Simulation summary

HSE06 hybrid DFT predicts that a neutral Br vacancy in Rb2CdCl2Br2 [I4/mmm] (35-atom cell) (remark: doubtful) has a net spin moment of the cell of 1 μB.
HSE06 hybrid DFT predicts that Pd3AuBi2Sb6 [R-3] has a density of states within about 0.4 eV of the Fermi level of 0.348 states/eV per atom.
DFT (PBEsol) predicts that the (110) face of Co₄PdNi [No. 38] (6.4 Å thick) has a mean distance to the nearest neighbour of 2.358 Å, a distance between the film's outermost nuclei of 5.458 Å and a shortest distance between two atoms of 2.279 Å.
WC+SOC gives MgCuP [No. 194] a density of states within about 0.4 eV of the Fermi level of 0.122 states/eV per atom.